pristine bixbyite Y$_2$O$_3$(111) surface, ligand transfer O* + CCl4 → O-CCl3* + Cl*, which hands Cl to a top Y atom (originally bonded to 5 O), 1.94 nm² cell; HSE06-D3(BJ)//r2SCAN+rVV10 (remark: not checked against measurements; the ligand ends on another atom); ΔE$_{rxn}$ (separated reactants → product): -4.39 eV
reaction AlH2(EtCp)* → AlH2* + (EtCp)* on Al/Ru-terminated RuAl(110); optB88-vdW//rev-vdW-DF2 (remark: this method puts whole depositions too far uphill; an adsorbate's ring lies on the surface, and has nearly left its metal); ΔE$_{rxn}$ (species adsorbed separately): 0.11 eV
elementary step CH$_3$C(CH$_2$)CH$_3$* → CH$_3$C(CH$_2$)CH$_2$* + H* on the Al/Cu-terminated η2-CuAl(001) surface, with cell axes ordered b < c < a; r2SCAN+rVV10//rev-vdW-DF2 (remark: not checked against measurements); ΔE$_{rxn}$ (species adsorbed separately): -0.13 eV
HCOOH* → COOH* + H* on Ru(0001) at an hfac precoverage of 1.3 nm⁻², 1.59 nm² cell, hfac: hexafluoroacetylacetonate; optB88-vdW//rev-vdW-DF2 (remark: not checked against measurements; an adsorbed state may be short-lived); ΔE$_{rxn}$ (species adsorbed separately): -0.40 eV
organosilicate glass (SiCOH) with 25% of the bridging O atoms replaced by CH$_2$ (Si$_{32}$C$_{16}$O$_{48}$H$_{32}$ supercell), reaction Si-O + H2S → Si-SH + H-O of one molecule with one Si-O bond, at one 1.62 Å bond picked for a low product, with the attacked Si bonded to 4 O, and the leaving O to 2 Si at an angle of 131° to the bond; PBE0-D3(BJ) on r2SCAN+rVV10 geometries (remark: the same calculation in r2SCAN+rVV10 missed its lab check on reaction energies; the glass is a bond-switching model); reaction energy relative to the gas-phase molecule and the pristine glass (negative = exothermic): 0.26 eV
elementary step CH$_3$CHCH* + * → CH$_3$CCH* + H* on Mo$_5$Si$_3$(110) with Si termination; RPBE//rev-vdW-DF2 (remark: not checked against measurements); ΔE$_{rxn}$ (species adsorbed separately): -0.33 eV
H-terminated Si(100)-(2×1) (one H per dimer atom), etch step H(g) → H (on the site's neighbour Si), with none of the surface's bonds parted, though Si-Si is stretched to 2.9 Å (the first reaction of H• near the C-Si back bond of (*Si)2(*SiH)CH; C in place of the reacting Si atom), 1.18 nm² cell; HSE06-D3(BJ)//r2SCAN+rVV10 with a CCSD(T) cluster correction (remark: not checked against measurements); ΔE (separated reactants → product): -0.94 eV
the reaction acac* + HCOOH* → Hacac* + HCOO* on Pt(111), Hacac: acetylacetone (enol), acac: acetylacetonate; rev-vdW-DF2 (remark: not checked against measurements); ΔE$_{rxn}$ (species adsorbed separately): -0.40 eV
the reaction Ir(C2H4)2(Cp)* + H* → Ir(C2H4)2* + CpH* on Ir(100); r2SCAN+rVV10//rev-vdW-DF2 (remark: this method puts whole depositions too far uphill; a bond is so stretched that an adsorbate may be little more than its pieces); ΔE$_{rxn}$ (species adsorbed separately): -3.61 eV
hydroxylated (111) surface of bixbyite-type In$_2$O$_3$, bearing 3.4 bridging OH groups per square nanometre, reaction O-H* + GaCl3 → O-GaCl2* + HCl (first ligand exchange), 1.78 nm² cell; HSE06-D3(BJ)//r2SCAN+rVV10 (remark: not checked against measurements; other bonds change too); ΔE$_{rxn}$ from the separated reactants to the separated products: -1.27 eV; reaction energy excluding product desorption (separated reactants to adsorbed products): -1.47 eV; ΔE$_{des}$ of the gaseous product: 0.20 eV
step MoI$_4$* + SiI$_3$* → MoI$_3$* + SiI$_4$* on the Si-terminated (10$\bar{1}$1) facet of hexagonal MoSi$_2$; r2SCAN+rVV10//rev-vdW-DF2 (remark: this method puts whole depositions too far uphill; the surface itself rearranges; an adsorbate has partly split); ΔE$_{rxn}$ (species adsorbed separately): 1.23 eV
clean (11$\bar{2}$0) surface of 4H-SiC, etch step F2(g) → F (on 1 C) + F (on 1 Si) (F2 breaking its F-F bond), 1.07 nm² cell; r2SCAN+rVV10 (remark: not checked against measurements); ΔE$_{rxn}$ (separated reactants → product): -6.98 eV
decomposition of adsorbed SiHCl$_3$ to adsorbed SiHCl$_2$ and adsorbed Cl on silicon-terminated tetragonal WSi$_2$(112) with 14.5 extra silicon atoms preadsorbed per square nanometer, 1.24 nm² cell; r2SCAN+rVV10//rev-vdW-DF2 (remark: not checked against measurements; an adsorbed state may be short-lived; the surface itself rearranges; the search may have missed a lower arrangement of the layer); ΔE$_{rxn}$ (species adsorbed separately): -1.49 eV
AlF$_3$ in the amorphous phase, ligand transfer F* + Hacac → acac* + HF, which hands acac to a top Al atom (originally bonded to 5 F), 1.39 nm² cell; RPBE//r2SCAN+rVV10 (remark: not checked against measurements; one site of one small amorphous model; the product has a lower form); ΔE$_{rxn}$ (separated reactants → separated products): 0.82 eV; energy change on desorption of the gaseous product: 1.05 eV
reaction MoCp(NO)* → Mo(Cp)* + NO* on Mo(111); RPBE//rev-vdW-DF2 (remark: this method puts whole depositions too far uphill); ΔE$_{rxn}$ (species adsorbed separately): -0.93 eV
glassy Zn$_2$SiO$_4$, reaction Si-O + NH3 → Si-NH2 + H-O of one molecule with one Si-O bond, at one 1.63 Å bond picked for a low transition state, with the attacked Si bonded to 4 O, and the leaving O to 1 Si and 2 Zn at angles of 112° and 141° to the bond; r2SCAN+rVV10 (remark: this method missed its lab check on reaction energies; a learned potential made the glass; other bonds change too; the search is unsure in glasses with a metal; the attacked bond doesn't fully break; includes a lasting rearrangement of the glass); reaction energy relative to the gas-phase molecule and the pristine glass (negative = exothermic): 0.21 eV
reaction Al(CH$_3$)I$_2$* → AlI$_2$* + CH$_3$* on Al-terminated D0₂₃-ZrAl$_3$(110); r2SCAN+rVV10//rev-vdW-DF2 (remark: this method puts whole depositions too far uphill); ΔE$_{rxn}$ (species adsorbed separately): 0.03 eV
the reaction AlI2* + CuCl* → AlClI2* + Cu* on Al/Cu-terminated θ-CuAl2(101); RPBE//rev-vdW-DF2 (remark: this method puts whole depositions too far uphill); ΔE$_{rxn}$ (species adsorbed separately): -0.24 eV
reaction [CH3][N]1[SiH]2[N]([CH3])[C]12[CH3]* → [CH3][N]1[Si]2[N]([CH3])[C]12[CH3]* + H* on Co(0001); RPBE//rev-vdW-DF2 (remark: not checked against measurements); ΔE$_{rxn}$ (species adsorbed separately): -0.26 eV
the reaction CH3C(O)CHC(CH2)O* → CH3CCHC(CH2)O* + O* on Al-terminated Ni2Al3(10-11); r2SCAN+rVV10//rev-vdW-DF2 (remark: not checked against measurements); ΔE$_{rxn}$ (species adsorbed separately): -0.82 eV
glassy SrTiO$_3$, reaction Sr-O + H2 → Sr-H + H-O of one molecule with one Sr-O bond, mean over 3 typical bonds; r2SCAN on r2SCAN+rVV10 geometries (remark: the same calculation in r2SCAN+rVV10 missed its lab check on reaction energies; a learned potential made the glass; the search is unsure in glasses with a metal; reducing the cations instead may be far more favourable; many such bonds gave no path; at some sites the attacked bond doesn't fully break); reaction energy relative to the gas-phase molecule and the pristine glass (negative = exothermic): 1.32 eV
α-cristobalite SiO2(101) with 4.9 single silanols per nm², reaction O-ZnMe* + O3 → O-Zn(OOOMe)* (oxidant's insertion; following O-H* + ZnMe2 → O-ZnMe* + CH4; the grafted Zn is bonded to one O of the surface), 1.63 nm² cell; ωB97M-V//r2SCAN+rVV10 (remark: not checked against measurements); reaction energy ΔE, separated reactants → product: -2.95 eV
amorphous LaAlO3, reaction Al-O + H2 → Al-H + H-O of one molecule with one Al-O bond, mean over 3 typical bonds; rev-vdW-DF2 on r2SCAN+rVV10 geometries (remark: the same calculation in r2SCAN+rVV10 missed its lab check on reaction energies; a learned potential made the glass; the search is unsure in glasses with a metal; many such bonds gave no path; at some sites the attacked bond doesn't fully break); reaction energy relative to the gas-phase molecule and the pristine glass (negative = exothermic): 1.68 eV
the reaction HfCp2Cl* → HfCp2* + Cl* on Si-terminated HfSi(210) (axes b < c < a); RPBE//rev-vdW-DF2 (remark: this method puts whole depositions too far uphill); ΔE$_{rxn}$ (species adsorbed separately): 0.47 eV